DFT results

We ran r2SCAN on In4Fe3RuGa4 in Imm2 (remark: doubtful: it includes the strain energy of another functional's geometry) and found that its energy of mixing from InRuGa and InFeGa in the Cmcm structure is 15.73 meV/atom.